Cu2FeGeSe4(001) slab [#121], half a layer of Cu termination above 2 Se
functional: r2SCAN
empty surface states below conduction bottom: 0.11 eV
tensile surface stress averaged over directions: 0.0 N/m